{"formula": "CsIr2Si2", "sg": "I4/mmm", "xc": "DFT-PBE", "volume [Å³/atom]": 25}